HSE06 hybrid DFT predicts that RaCuScSe₃ (space group No. 63) has a formation energy of -1.7 eV per atom.